Simulation summary

## monoclinic HfO2 (P21/c), P on O's site, on the O site with 3 Hf neighbours at a mean 2.08 Å, net spin 0 μB at charge +7 and 1 μB at charge +6
DD-r2SCAN results
remark: it has rearranged away from the named sites; one charge is never the lowest (negative U); an unsure charge correction; the host also self-traps holes; such values missed their lab check
vertical emission energy if radiative (hole capture at charge +6): 0.84 eV
vertical photoionization energy (hole release from charge +7): 4.89 eV

## amorphous Ta₂O₅ with 4.7 OH/nm², acetic acid adsorbed, 1.27 nm² periodic slab model
transition-state theory on optB88-vdW//r2SCAN+rVV10 results
remark: not checked against measurements; one patch of a glass that a learned potential made; the slab has a lower form
Arrhenius activation energy of molecular desorption (250 °C): 1.53 eV
log10 of the rate constant of molecular desorption in s⁻¹ (150 °C): -0.2
log10 of the rate constant of molecular desorption in s⁻¹ (250 °C): 3.3
log10 of the rate constant of molecular desorption in s⁻¹ (350 °C): 5.7
log10 of the rate constant of molecular desorption in s⁻¹ (450 °C): 7.4

## F⁻ + Mg channel in DEA to gaseous MgF
CCSD(T)//ωB97X-D3(BJ) results
remark: not checked against measurements
thermochemical threshold energy at 0 K: 1.16 eV

## alpha-quartz silica (P3₂21, trigonal), Zr_{Si}–V_{O} complex, charge -1, spin 1/2, about C1 symmetry, nucleus: O with 2 Si at 1.61 to 1.62 Å, 3.55 Å from the atom with the most spin
HSE06 results
isotropic ¹⁷O hyperfine coupling a: -10.7 MHz
axial ¹⁷O hyperfine coupling b (A∥ = a + 2b): -0.78 MHz
quadrupole coupling eQVzz/h of ¹⁷O: -5.48 MHz
field-gradient asymmetry η: 0.24
net spin on the atom (in its Voronoi cell): 0.024 electrons
net s spin on the atom (in its PAW sphere): 0.001 electrons

## third transition state for Si–N bond breaking in silicon nitride wet etching by aqueous NH₂O⁻ (cluster model Si(NH₂)₃-NHSiH₃), 3 further explicit waters, etchant at 1 mol/L, associative path; at this point: Si-N breaks
B3LYP-D4/C-PCM results
Si-N distance (bond to the leaving group): 2.520 Å
magnitude of the imaginary frequency: 110 cm-1

## Si(001)-2×1 with all other surface sites capped by H, gain peak (mostly the symmetric Ge-H stretch of GeH3 bonded to Si) in the infrared difference spectrum (after less before, reacting groups only, field normal to the surface, 20 cm-1 line width) of the step Ge2H6(g) → GeH3* + GeH3* (at neighbouring atoms of two dimers in one row (bare Si and bare Ge)), slab model with a cell area of 2.4 nm²
r2SCAN+rVV10 results
remark: the product may have lower forms
harmonic wavenumber: 2123 cm-1

## amorphous indium gallium zinc oxide with an atomic ratio of In:Ga:Zn = 4:2:3, O atom (bonded to 1 In and 2 Ga at 1.84 to 2.31 Å), defect-free quenched configuration #2
LAK on r2SCAN geometries results
remark: such values missed their lab check; a learned potential made the glass
quadrupole coupling C_Q of ¹⁷O: 5.42 MHz

## amorphous InGaZnO₄ with a low mass density of 5.53 g cm⁻³, In atom (bonded to 5 O; 3.92 Å from the defect) at an O vacancy holding one H (charge +1; as H on metal; the missing O was bonded to 1 Ga and 3 Zn; nearest metals Ga at 1.9 Å, Zn at 2.1 Å, Zn at 2.7 Å, Zn at 3.3 Å and Zn at 3.4 Å)
r²SCAN results
remark: such values missed their lab check, which had only other elements; a learned potential made the glass
quadrupole coupling C_Q of ¹¹⁵In: 320 MHz
field-gradient asymmetry η: 0.50

## cubic NiSi₂ (nickel disilicide) (Fm3̄m, cubic)
rev-vdW-DF2 results
highest phonon frequency, without LO-TO splitting: 380 cm-1
zero-point energy: 0.048 eV/atom
vibrational entropy at 298 K per mole of formula units: 68.9 J/(mol K)

## lutetium-doped GaN, hexagonal BN-like polymorph with planarity enforced, 25% cation-site doping, fully relaxed Ga₃₆Lu₁₂N₄₈ supercell, one special quasi-random structure
r2SCAN+rVV10 results
remark: not checked against measurements
lattice constant a: 3.456 Å
lattice constant c: 4.679 Å

## Me3SiNMe2/Cu(100) (clean surface), molecular adsorption, coverage 0.99 nm⁻²
r2SCAN+rVV10 results
remark: this method missed its lab check
adsorption energy (negative if bound): -1.08 eV

## conversion of adsorbed CoCl₂ and adsorbed silicon into adsorbed CoCl and adsorbed SiCl on Co(0001)
harmonic transition-state theory on r2SCAN+rVV10//rev-vdW-DF2 results
remark: the same calculation in rev-vdW-DF2 missed its lab check on barriers; the saddle is only one stage's, and another may be higher; DFT didn't follow the whole path
log10 of the forward rate constant in s⁻¹ (200 °C, per site at unit coverages): 12.1
log10 of the forward rate constant in s⁻¹ (300 °C, per site at unit coverages): 12.3
log10 of the forward rate constant in s⁻¹ (400 °C, per site at unit coverages): 12.4
log10 of the backward rate constant in s⁻¹ (300 °C, per site at unit coverages): 11.9

## a-SiOCN containing 11 at.% H (Si₄₀O₄₀N₁₈C₁₀H₁₄ cell), one Ne atom, site of lowest insertion energy in one supercell, nearest atom of the unperturbed glass 2.88 Å from its center, tightest contact Ne–H 2.87 Å
rev-vdW-DF2 on r2SCAN+rVV10 geometries results
remark: not checked against measurements; the glass is a bond-switching model
solution energy (from the free gas, negative if bound): -0.10 eV

## decomposition of adsorbed Al(acac)Cl₂ to adsorbed Al(acac)Cl plus one Cl adatom on the Al/Rh termination of RhAl(110), acac: acetylacetonate
harmonic transition-state theory on r2SCAN+rVV10//rev-vdW-DF2 results
remark: the same calculation in rev-vdW-DF2 missed its lab check on barriers
log10 of the forward rate constant in s⁻¹ (200 °C): 8.5
log10 of the forward rate constant in s⁻¹ (300 °C): 9.2
log10 of the forward rate constant in s⁻¹ (400 °C): 9.7
log10 of the backward rate constant in s⁻¹ (300 °C, per site at unit coverages): 6.5
log10 of the reaction probability per collision from the gas (300 °C): 0.0

## gas-phase reaction WF2(OH)4 → WF(OH)4 + F
PBE0-D3(BJ) results
bond dissociation enthalpy at 298 K: 441.0 kJ/mol
reaction entropy at 298 K and 1 bar: 130 J/(mol K)

## an isolated pair of neutral C and Al atoms, lowest electronic state found
scalar-relativistic r2SCAN results
highest occupied orbital energy (0.07 Å apart): -2.16 eV
highest occupied orbital energy (0.1 Å apart): -2.10 eV
highest occupied orbital energy (0.125 Å apart): -1.93 eV
highest occupied orbital energy (0.15 Å apart): -2.04 eV
highest occupied orbital energy (0.2 Å apart): -9.50 eV
highest occupied orbital energy (0.25 Å apart): -7.72 eV

## w-Al₀.₇₅Sc₀.₂₅N:Lu with Lu at 2.08% of cation sites, zero stress, one Al₃₅Sc₁₂LuN₄₈ special quasirandom structure (SQS), single-domain
LDA results
remark: the same calculation in r2SCAN+rVV10 missed its lab check
piezoelectric constant d33: 19.7 pm/V
piezoelectric constant d31: -7.3 pm/V
piezoelectric constant d15: -3.0 pm/V
piezoelectric constant d33,f of a clamped film (along c): 10.93 pm/V

## B20 PtAl, cell and coordinates from the r²SCAN meta-GGA
r2SCAN + SOC results
product ρλ of resistivity and mean free path (constant mean free path): 39.2 ×10⁻¹⁶ Ω m²

## alpha-Al2O3 (R-3c), C on Al's site next to interstitial H, charge +2
r²SCAN results
remark: such values missed their lab check
initial-state O 1s binding-energy shift from the perfect crystal (one atom 3.1 Å from the defect's centre, the higher in value of 2 sorts there): 0.77 eV
initial-state O 1s binding-energy shift from the perfect crystal (one atom 3.2 Å from the defect's centre): 0.26 eV
initial-state O 1s binding-energy shift from the perfect crystal (one atom 4.1 Å from the defect's centre): 0.89 eV
initial-state O 1s binding-energy shift from the perfect crystal (mean over 2 atoms 4.2 Å from the defect's centre): 0.84 eV
initial-state O 1s binding-energy shift from the perfect crystal (one atom 5.0 Å from the defect's centre): 2.19 eV
initial-state O 1s binding-energy shift from the perfect crystal (one atom 6.0 Å from the defect's centre): 1.08 eV

## isolated slab with 8 metal-atom layers built from bulk P21/c Hf₀.₅Zr₀.₅O₂ in the (1̄01) orientation, alternating Hf and Zr planes, 2×1 supercell, clean surfaces
r2SCAN+rVV10 results
remark: not checked against measurements; the k-mesh can miss a band edge
electron affinity (from the bulk band edge, mean of both faces): 2.44 eV

## rhombohedral germanium telluride, point defect Cl_{Te}
HSE06 results
distance from the Cl atom to its nearest neighbour, Ge (charge +1): 2.56 Å
displacement of the Cl atom from the lattice site (charge +1): 0.37 Å

## polar orthorhombic Hf₀.₅Zr₀.₅O₂ (space group Pca2₁), (111) film, ε_xx = ε_yy = +1%, single SQS cell (Hf₁₆Zr₁₆O₆₄)
r2SCAN+rVV10 results
remark: not checked against measurements
mean static permittivity (at fixed strain): 23.9
static permittivity normal to the film (at fixed strain): 23.2
mean optical permittivity: 4.90
static permittivity along the long axis a (at fixed strain): 20.6
static permittivity along b (at fixed strain): 26.0
static permittivity along the polar axis c (at fixed strain): 25.0

## gas-phase reaction YCl₃(OH₂)⁻ → YCl₃⁻ + H₂O
ωB97M-V//ωB97X-D3(BJ) results
remark: not checked against measurements
dissociation energy at 0 K: 0.47 eV

## 4H-silicon carbide, point defect Tiᵢ, 4H polytype, charge +1, spin 3/2, about C3v symmetry, nucleus: Si with 4 C at 1.79 to 1.98 Å and 1 Ti at 2.22 Å, 2.22 Å from the atom with the most spin, mean of 3 alike
PBEsol on HSE06 geometries results
remark: the isotropic part lacks core polarization
isotropic ²⁹Si hyperfine coupling a: -9.09 MHz
axial ²⁹Si hyperfine coupling b (A∥ = a + 2b): -1.87 MHz

## the gas-phase reaction Sn(NEtMe)2 → Sn(NEtMe) + NEtMe
a collision-limit estimate on PBE0-D3(BJ) results
remark: not checked against measurements
log10 of an upper bound on the high-pressure rate constant in s⁻¹ (200 °C): -5.5
log10 of an upper bound on the high-pressure rate constant in s⁻¹ (300 °C): -0.9
log10 of an upper bound on the high-pressure rate constant in s⁻¹ (400 °C): 2.3

## CuAu-type In₀.₅Ga₀.₅As, point defect Ti_{Ga}, (001) layers occupied alternately by In and Ga (in practice a mostly random solid solution), charge q = +1
r²SCAN results
remark: such values missed their lab check; one k-point can split like atoms by about 0.3 eV
initial-state As 3d binding-energy shift from the perfect crystal (mean over 4 atoms 2.5 Å from the defect's centre): 0.12 eV

## tetragonal NbAs (niobium arsenide) (I4₁md, tetragonal), self-supporting film (orientation (001), thickness 2.36 nm), 16 atomic planes, top and bottom surfaces differ, upper one terminated by Nb
PBEsol on rescaled r2SCAN geometries results
remark: this method missed its lab check on elements' work functions
work function (mean of the top and bottom faces): 4.48 eV

## S substituting for Ni at the metastable form of the coincidence interface of NiAl(110) with N-terminated wurtzite AlN(000-1), A = 0.93 nm² per solute, coincidence lattice of 8:11 surface meshes, azimuthal rotation 12.4°, AlN strained by 3.7% and -2.7%
PBEsol results
remark: not checked against measurements; an idealized interface, with no sites tried inside the AlN; the clean interface may be only metastable; a lower, rearranged form isn't counted
segregation energy from a substitutional site in bulk NiAl (negative if bound) (most stable site): -2.43 eV

## bismuth-doped SnO₂ (P42/mnm) with [Bi_Sn] = 5.7×10²⁰ cm⁻³ (2.08% of that sublattice), non-SOC calculation, ordered array of neutral impurities, host at its undoped r2SCAN lattice constants
r²SCAN results
remark: not checked against measurements; its carriers are neither clearly free nor bound; the conduction band edge is ill-defined
shift on doping of the lowest level into which the conduction band edge splits (majority spin): -0.647 eV
spectral weight of the lowest level into which the conduction band edge splits (majority spin): 48 %
shift on doping of the second-lowest level into which the conduction band edge splits (majority spin): 0.454 eV
spectral weight of the second-lowest level into which the conduction band edge splits (majority spin): 51 %

## N vacancy near the amorphous Al₂O₃/amorphous Si₃N₄ interface, 0.2 Å deep in the a-Si₃N₄ layer measured from interface 2, bonded to 2 Al and 2 Si
HSE06 results
remark: one site in one model; the defect moves or rebonds away from this site; includes a wider rearrangement of the stack; not converged with the cell's size; this method missed its lab check
effective correlation energy U (charge +2): -2.09 eV

## polar orthorhombic (Pca21) ZrO₂ with Mg on 6.25% of the cation sites and compensating vacancies on 3.12% of the O sites, (001) film, ε_xx = ε_yy = +2%, single SQS cell (Zr₃₀Mg₂O₆₂)
r²SCAN results
remark: not checked against measurements; the polar phase is strongly distorted
mean optical permittivity: 4.84

## free pair of neutral gallium and arsenic atoms, most stable electronic state found within the spin-unrestricted approach
scalar-relativistic r2SCAN results
expectation value of S² (0.25 Å apart): 2.00
expectation value of S² (0.3 Å apart): 0.00
expectation value of S² (0.35 Å apart): 0.00
expectation value of S² (0.4 Å apart): 0.00
expectation value of S² (0.45 Å apart): 6.00
expectation value of S² (0.5 Å apart): 2.01